First-principles data

HSE06 ΔSCF on r²SCAN+rVV10 geometries gives a C atom (bonded to 4 F) of intact adsorbed CF4 on hydroxylated monoclinic HfO2(-111), with 2.3 terminal OH and 2.3 bridging OH per nm² (coverage 0.76 per nm²) (remark: not checked against measurements; less sure, as electrons probably drifted into a level that the hole pulls down) a C 1s core-level shift with respect to C bound to 4 F atoms in gaseous CF4 of -0.73 eV. RPBE ΔSCF on r²SCAN+rVV10 geometries gives a C atom (in CH3Zn; bonded to 3 H and Zn) of reacted ZnMe2 (split into CH3Zn (on Ru) and CH3 (on Ru)) on adsorbate-free Ru (0001) facet (adsorbed at an areal density of 0.99/nm²) (remark: not checked against measurements; other products may be lower; a charge-transfer final state, so the main line may lie higher) a core-level C 1s binding-energy shift (relative to C bonded to 3 H and Zn in gaseous ZnMe2, after adding the adsorbate-free surface's work function) of -1.74 eV. HSE06 ΔSCF on r²SCAN+rVV10 geometries predicts that a C atom (in a molecule with no bond to the surface; bonded to 2 H and 2 C) of intact adsorbed (3-aminopropyl)triethoxysilane on amorphous SiO2 with a surface OH density of 4.1 nm⁻² (adsorbed at an areal density of 0.69/nm²) (remark: not checked against measurements; one small patch, and a learned potential made the glass; the surface is metastable, as it has a lower form) has a core-level C 1s binding-energy shift (relative to C bonded to 2 H and 2 C in gaseous APTES) of 0.46 eV. r²SCAN ΔSCF on r²SCAN+rVV10 geometries gives a C atom (in C9H24HfN3; bonded to 3 H and C; one of 3 alike) of the adsorbed product of the step Si-H* + Hf(NEtMe)4 → Si-Hf(NEtMe)3* + HNEtMe on Si(111), with one H on each top Si atom (coverage 0.87 per nm²) (remark: not checked against measurements; the product may have lower forms) a C 1s core-level shift vs. C bound to 3 H and another C in gas-phase TEMAH of -0.30 eV, an initial-state part of the C 1s shift (relative to C bonded to 3 H and C in gaseous Hf(NEtMe)4) of 0.89 eV and a final-state (screening) part of the C 1s shift (relative to C bonded to 3 H and C in gaseous Hf(NEtMe)4) of -1.19 eV. RPBE ΔSCF on r²SCAN+rVV10 geometries predicts that a C atom (bonded to H and 2 C; one of 3 alike) of intact adsorbed pyridine on pristine NiAl (110) facet (adsorbed at an areal density of 1.08/nm²) (remark: not checked against measurements; a charge-transfer final state, so the main line may lie higher) has a core-level C 1s binding-energy shift (relative to C bonded to H and 2 C in gaseous pyridine, 1.39 and 1.39 Å from its heavy neighbours, after adding the adsorbate-free surface's work function) of -0.99 eV. HSE06 ΔSCF on r²SCAN+rVV10 geometries predicts that a C atom (bonded to H and 2 C, and to Al of the surface) of intact adsorbed ZrCp(NMe2)3 on clean α-Al2O3(0001) surface (adsorbed at an areal density of 0.73/nm²) (remark: not checked against measurements; partly dissociated, with a bond stretched by over 18%; at best metastable, as a reacted form is lower) has a core-level C 1s binding-energy shift (relative to C bonded to H, 2 C and Zr in gaseous ZrCp(NMe2)3) of -0.53 eV. r²SCAN ΔSCF gives substitutional C on the B site paired with a B vacancy defect (C_B–v_B) in B1 N1 in F-43m, cubic (charge -2, atom: C with 4 N at 1.39 to 1.57 Å, part of the defect) (remark: such values missed their lab check) a ΔEB(C 1s) relative to C_N (q = -1) of 7.39 eV, a C 1s BE shift due to initial-state effects, relative to the C-on-N defect at q = -1 of 7.60 eV and a final-state component of the C 1s CLS (vs. C_N with q = -1) of -0.21 eV. r²SCAN ΔSCF on r²SCAN+rVV10 geometries predicts that a C atom (bonded to H and 2 C, and to Co of the surface; C-C 1.42 to 1.44 Å, C-surface Co 2.04 Å; one of 3 alike) of intact adsorbed aniline on adsorbate-free Co (0001) facet (adsorbed at an areal density of 1.19/nm²) (remark: not checked against measurements) has a ΔBE(C 1s) vs. C bonded to H and 2 C in C6H5NH2(g) (heavy-neighbor distances 1.39 and 1.40 Å, adsorbate-free surface work function added) of -0.38 eV, an initial-state part of the C 1s shift (relative to C bonded to H and 2 C in gaseous aniline, 1.39 and 1.40 Å from its heavy neighbours, after adding the adsorbate-free surface's work function) of 2.39 eV and a final-state (screening) part of the C 1s shift (relative to C bonded to H and 2 C in gaseous aniline, 1.39 and 1.40 Å from its heavy neighbours, after adding the adsorbate-free surface's work function) of -2.77 eV. PBEsol ΔSCF on r²SCAN+rVV10 geometries gives a C atom (bonded to 3 H and C; one of 2 alike) of intact adsorbed ZnEt2 on pristine RuAl (110) facet (adsorbed at an areal density of 1.00/nm²) (remark: not checked against measurements; at best metastable, as a reacted form is lower) a shift in carbon 1s binding energy from that of C bonded to 3 H and C in diethylzinc (DEZ) vapor, once the pre-adsorption surface work function is added of -1.24 eV. r²SCAN ΔSCF on r²SCAN+rVV10 geometries predicts that a C atom (in C2F3O2; bonded to 3 F and C) of the adsorbed product of the step OH* + CF3COOH → O2CCF3* + H2O on (-111)-oriented monoclinic ZrO2 after surface hydroxylation (4.5 × 10¹⁴ OH/cm² in bridging sites) (adsorbed at an areal density of 0.75/nm²) (remark: not checked against measurements; the product may have lower forms) has a BE(C 1s) − BE(C 1s, C bonded to 3 F and C in CF3COOH gas) of -1.82 eV, a C 1s BE shift due to initial-state effects (ref. C bound to 3 F and C in CF3COOH vapour) of -0.62 eV and a relaxation contribution to the C 1s chemical shift, referenced to carbon bonded to 3 F and one C in the free CF3COOH molecule of -1.20 eV. r²SCAN ΔSCF on r²SCAN+rVV10 geometries predicts that a C atom (in CH3AlCl; bonded to 3 H and Al) of reacted AlMe2Cl (split into CH3AlCl (on Rh) and CH3 (on Rh)) on adsorbate-free Rh (111) facet (adsorbed at an areal density of 1.01/nm²) (remark: not checked against measurements; other products may be lower) has a C 1s core-electron binding energy shift (ΔCEBE) relative to C attached to 3 H and Al in an isolated (CH3)2AlCl molecule, once the adsorbate-free surface's work function is added of -1.68 eV, an initial-state part of the C 1s shift (relative to C bonded to 3 H and Al in gaseous AlMe2Cl, after adding the adsorbate-free surface's work function) of 0.30 eV and a final-state (screening) part of the C 1s shift (relative to C bonded to 3 H and Al in gaseous AlMe2Cl, after adding the adsorbate-free surface's work function) of -1.98 eV. PBEsol ΔSCF on r²SCAN+rVV10 geometries gives a C atom (bonded to H and 2 C, and to Mo of the surface; C-C 1.43 to 1.45 Å, C-surface Mo 2.58 Å) of intact adsorbed aniline on bare Mo(110) (coverage 0.89 per nm²) (remark: not checked against measurements) a ΔBE(C 1s) vs. C bonded to H and 2 C in C6H5NH2(g) (heavy-neighbor distances 1.39 and 1.39 Å, adsorbate-free surface work function added) of -0.68 eV. r²SCAN ΔSCF on r²SCAN+rVV10 geometries gives a C atom (in C6H18N3Sn; bonded to 3 H and N; one of 6 alike) of the adsorbed product of the step O-H* + Sn(NMe2)4 → O-Sn(NMe2)3* + HNMe2 on hydroxylated wurtzite ZnO(0001), with 5.6 bridging OH per nm² (coverage 0.92 per nm²) (remark: not checked against measurements; the slab has an unscreened polarization field; the product may have lower forms) a C 1s binding energy shift with respect to C bound to 3 H and one N in gas-phase TDMASn of -2.01 eV, a C 1s core-level shift in the initial-state approximation, referenced to C bonded to 3 H and N in gaseous tetrakis(dimethylamino)tin of -1.15 eV and a final-state (screening) part of the C 1s shift (relative to C bonded to 3 H and N in gaseous Sn(NMe2)4) of -0.86 eV. HSE06 ΔSCF gives a C atom (bonded to 1 C at 1.53 Å and 3 Si at 1.92 to 2.03 Å; 0.8 Å from the defect's centre; 1.3 Å into the 4H-SiC from the interface at the Si face (0001) of 4H-SiC) at a regular C-C bond (charge +2; 1.2 Å into the 4H-SiC from the interface at the Si face (0001) of 4H-SiC) in a stack of polar-face SiO2/4H-SiC interface model 4 (remark: atoms' shifts narrowly missed their lab check; one small model of the interface; a bond of the stack has broken) a C 1s binding energy shift with respect to the same atom without the defect of 1.54 eV. r²SCAN ΔSCF on r²SCAN+rVV10 geometries gives a C atom (bonded to 3 H and Ga; C-Ga 1.95 Å) of intact adsorbed GaMe3 on bare a-InGaZnO4 surface (adsorbed at an areal density of 0.86/nm²) (remark: not checked against measurements; one small patch, and a learned potential made the glass; at best metastable, as a reacted form is lower) a C 1s core-level shift relative to C bonded to 3 H and Ga in gas-phase GaMe3 of -0.49 eV, an initial-state part of the C 1s shift (relative to C bonded to 3 H and Ga in gaseous GaMe3) of 0.51 eV and a final-state (screening) part of the C 1s shift (relative to C bonded to 3 H and Ga in gaseous GaMe3) of -1.00 eV. RPBE ΔSCF on r²SCAN+rVV10 geometries predicts that a C atom (bonded to 3 H and C; C-C 1.53 Å) of intact adsorbed Ru(EtCp)2 on adsorbate-free Ir (111) facet (adsorbed at an areal density of 0.98/nm²) (remark: not checked against measurements; partly dissociated, with a bond stretched by over 18%; at best metastable, as a reacted form is lower; the hole is probably overscreened in this small cell; a charge-transfer final state, so the main line may lie higher) has a core-level C 1s binding-energy shift (relative to C bonded to 3 H and C in gaseous Ru(EtCp)2, after adding the adsorbate-free surface's work function) of 0.90 eV. HSE06 ΔSCF on r²SCAN+rVV10 geometries gives a C atom (in C4H9O; bonded to 2 H and 2 C; one of 2 alike) of reacted butanal (turned into C4H9O (with H from the slab, on Si)) on Si0.5Ge0.5(100)-(2×1) with the dangling bond of every dimer atom saturated by one H (adsorbed at an areal density of 0.82/nm²) (remark: not checked against measurements; one random arrangement of the alloy; other products may be lower) a core-level C 1s binding-energy shift (relative to C bonded to 2 H and 2 C in gaseous butanal, 1.52 and 1.52 Å from its heavy neighbours) of -1.69 eV.